compound  space group  system  functional  remark  result
the gas-phase dissociation TaCl4(OSiH3) → TaCl4 + SiH3O  -  -  ωB97M-V//ωB97X-D3(BJ)  not checked against measurements  bond dissociation energy at 0 K 4.62 eV
Si(100)-(2×1):Cl with one Cl on each dimer atom  -  etch step (*Si)GeCl3 + Cl(g) → *Si• + GeCl4(g) (Cl• breaking the last Ge-Si back bond, from the Ge side; once the site has reacted with 2 Cl2; Ge in place of the reacting Si atom), lateral cell area of 1.18 nm²  rev-vdW-DF2//r²SCAN+rVV10  not checked against measurements; includes the strain of a crowded layer; its electronic state is in doubt  E_des of the gaseous product 0.31 eV
amorphous In-Ga-Zn-O (In:Ga:Zn = 1:3:6)  -  O atom (neighbours Ga at 1.82 Å (which has 4 O), Ga at 1.86 Å (3 O), Zn at 1.99 Å (4 O); 2.97 Å from the defect) at an O vacancy holding one H (charge 0; as H on metal; the missing O was bonded to 1 In, 2 Ga and 1 Zn; nearest metals Ga at 1.7 Å, Ga at 1.9 Å, Zn at 1.9 Å, In at 2.6 Å and Ga at 3.2 Å)  HSE06 on r²SCAN geometries  a learned potential made the glass; this form is never the stable one in HSE06  integrated s spin density within the atom's PAW sphere 0.006 electrons; p-projected spin density integrated over the atomic PAW sphere 0.070 electrons
reaction 4 [Al(N(CH3)2)3]2(g) + Ta(CH3)3Cl2(g) → Al3Ta(s) + 3 Al(N(CH3)2)2(CH3)(g) + 2 Al(N(CH3)2)2Cl(g) + 7 HN(CH3)2(g) + 7 CH3NCH2(g)  -  -  r²SCAN+rVV10//rev-vdW-DF2  this method missed its lab check, putting depositions too far uphill  ΔE_elec of reaction 18.34 eV; free energy of reaction, ΔGr, at 200 °C and a partial pressure of 1 bar for each gas 5.48 eV; free energy of reaction, ΔGr, at 300 °C and a partial pressure of 1 bar for each gas 3.00 eV; free energy of reaction, ΔGr, at 400 °C and a partial pressure of 1 bar for each gas 0.53 eV
gas-phase reaction Zn(NEt2)2 + NH3 → Zn(NH2)(NEt2) + HNEt2  -  -  transition-state theory on PBE0-D3(BJ)  not checked against measurements; the saddle lies below the separated products; the barrier from the reactants' complex may be much higher  log10 of the pseudo-first-order rate coefficient (s⁻¹) at 200 °C under 100 Pa of the co-reactant 1.8; log10 of the pseudo-first-order rate coefficient (s⁻¹) at 300 °C under 100 Pa of the co-reactant 1.9; log10 of the pseudo-first-order rate coefficient (s⁻¹) at 400 °C under 100 Pa of the co-reactant 2.0
electron-induced dipolar dissociation of gaseous BFCl2 into F⁻ and BCl2⁺  -  -  ωB97M-V//ωB97X-D3(BJ)  not checked against measurements  thermochemical threshold Eth(0 K) 11.03 eV
titanium silicide (TiSi2)  Fddd  randomly placed interstitial N atoms, concentration of 6.2 per 100 host sites  DFT (PBEsol)  -  d_min(N–N) 2.63 Å; shortest N–Ti distance 1.90 Å; shortest N–Si distance 1.70 Å; d_min(Ti–Ti) 2.97 Å; shortest Ti–Si distance 2.42 Å; d_min(Si–Si) 2.35 Å
a single Pd adatom on bare GaN(10-10)  -  -  HSE06+D3(BJ)//r²SCAN+rVV10  the same calculation in r2SCAN+rVV10 missed its lab check on metal adatoms  adatom adsorption energy E_ads (gas-phase atom as zero, negative if bound) -2.517 eV
clean Pd(111)  -  etch step ClF3(g) → ClF2 (on 3 Pd) + F (on 3 Pd) (ClF3 breaking its Cl-F bond), lateral cell area of 1.05 nm²  rev-vdW-DF2//r²SCAN+rVV10  not checked against measurements; its electronic state is in doubt  reaction energy referenced to the separated reactants -3.41 eV
Al-doped polar orthorhombic HfO2 (Pca2₁) with Al on 6.25% of cation sites and charge-compensating vacancies on 1.56% of O sites  -  epitaxial constraint: polar phase (001), biaxial strain 0%, orientation of lowest energy for this phase, 1 SQS, Hf30Al2O63  HSE06 on r²SCAN+rVV10 geometries  not checked against measurements  energy above the polar Pca2_1 film 0.0 meV per formula unit
wurtzite-type AlN with yttrium substituted on 8.33% of the cation sites  -  (0001) thin film under +3% biaxial strain, one quasirandom Al44Y4N48 supercell  r2SCAN meta-GGA  the same calculation in r2SCAN+rVV10 missed its lab check  kt2 (electromechanical coupling) 16.7 %
theta-Al2O3  C2/m  defect pair of an O vacancy and an O vacancy, energetically preferred configuration in each charge state  DD-r²SCAN  not checked against measurements  algebraically smallest eigenvalue of Pij, the elastic dipole tensor, in the 0 charge state (positive if the crystal expands) -12.5 eV; middle principal value of the elastic dipole tensor Pij at q = 0 (positive = expands the crystal) -2.9 eV; largest eigenvalue of the defect force-dipole tensor at charge 0 (positive when the defect expands the lattice) -1.3 eV